{"formula": "trigonal Au6TlRb3Se5", "sg": "P31m", "xc": "r2SCAN+rVV10", "first-neighbor distance r(Au–Se) [Å]": 2.43, "first-neighbor distance r(Tl–Se) [Å]": 3.13, "first-neighbor distance r(Rb–Se) [Å]": 3.38}
{"formula": "tetragonal IrRhBaSb2", "sg": "I-4m2", "xc": "r2SCAN+rVV10", "wavelength of the reflectance dip [nm]": 450, "reflectivity at the bottom of the spectral dip [%]": 37}
{"formula": "monoclinic TiP4O12", "sg": "C2/c", "xc": "HSE06", "calculated minimum direct band gap [eV]": 4.18, "calculated band gap with SOC [eV]": 4.18}
{"formula": "monoclinic TiInTlF6", "sg": "Cm", "xc": "r2SCAN+U", "atomic volume [A^3/atom]": 16}